compound	space group	case	theory	remark	E<sub>surf</sub> [J/m^2]
Sr4Ca4Ti3Ge5O24	I41/a	(001) surface	DFT-r2SCAN	-	1.29
Co<sub>5</sub>AlSi<sub>2</sub>(010) surface	Pbam	-	DFT-r2SCAN	-	2.19
TiBe	Pm-3m	(111) surface	DFT-r2SCAN	-	2.74
Na4LiH5	Immm	(103) surface	DFT-r2SCAN	-	0.30
Nb<sub>3</sub>V<sub>2</sub>N<sub>6</sub>(11-22) surface	P6<sub>3</sub>/mcm	-	DFT-r2SCAN	-	1.96
Mn3SiB	P-6m2	(10-10) surface	DFT-r2SCAN	-	1.86
AgCuZr2N2S2	Pm	(001) surface	DFT-r2SCAN	-	0.41
Au<sub>4</sub>O<sub>5</sub>Te(112) surface	I-4m2	-	DFT-r2SCAN	-	0.48
PbHg<sub>2</sub>F<sub>6</sub>(110) surface	Immm	-	DFT-r2SCAN	-	0.27
DyPtAu(210) surface	Pnma	-	DFT-r2SCAN	-	1.06
TiMoCo2Si2	I-42d	(112) surface, no spin	r2SCAN+rVV10	may be polar	2.78
Co2Ni6Cu2H5	R-3m	(0001) surface	DFT-r2SCAN	-	1.09
Fe<sub>2</sub>Ir<sub>4</sub>ZnAl(100) surface	P4/mmm	-	DFT-r2SCAN	-	2.47
Mg<sub>5</sub>P<sub>3</sub>(0001) surface	R-3m	-	r2SCAN+rVV10	-	0.65
Sm<sub>2</sub>MoMn<sub>3</sub>Ge<sub>4</sub>(110) surface	C222	-	DFT-r2SCAN	-	1.39
V<sub>12</sub>Cu<sub>3</sub>Ga<sub>5</sub>N<sub>4</sub>(3-1-21) surface	R3	-	DFT-r2SCAN	-	2.58
Cu<sub>2</sub>MgGeSe<sub>4</sub>(213) surface	I-4	-	r2SCAN+rVV10	may be polar	0.65
MoP<sub>2</sub>S<sub>2</sub>(10-13) surface	P6<sub>3</sub>/mmc	-	r2SCAN+rVV10	may be polar	1.31
Li<sub>2</sub>MnGe(213) surface	I4/mmm	-	DFT-r2SCAN	-	0.47
Zr<sub>2</sub>NiAs<sub>2</sub>(11-28) surface	P6<sub>3</sub>/mmc	NM calculation	DFT-r2SCAN	-	1.44
TiMnCo<sub>4</sub>Ge<sub>2</sub>(11-20) surface	R-3m	-	DFT-r2SCAN	-	2.11
Li<sub>3</sub>PO<sub>4</sub>(101) surface	I-42m	-	DFT-r2SCAN	-	0.93
LiGeTe<sub>2</sub>(101) surface	P2/m	-	r2SCAN+rVV10	-	0.34
Li<sub>6</sub>SbH<sub>2</sub>I(211) surface	Fm-3m	-	r2SCAN+rVV10	-	0.51
La<sub>10</sub>ThCoNiSb<sub>11</sub>(110) surface	P1	-	DFT-r2SCAN	-	0.84
Be<sub>2</sub>SiO<sub>4</sub>(110) surface	I-4	-	DFT-r2SCAN	may be polar	3.01
YAl<sub>2</sub>Si<sub>2</sub>(01-12) surface	P-3m1	-	DFT-r2SCAN	-	0.88
orthorhombic BaSi<sub>2</sub>(210) surface	Pnma	-	DFT-r2SCAN	-	0.48
Sc3ZrO6	P21/m	(30-1) surface	DFT-r2SCAN	-	1.28
ZnInSbPo(0001) surface	R3m	-	r2SCAN+rVV10	-	0.22
Ni2Pd7Sb	C2/m	(11-2) surface	DFT-r2SCAN	-	1.36
CsBa<sub>2</sub>Au<sub>2</sub>Bi(01-12) surface	P-3m1	-	r2SCAN+rVV10	-	0.43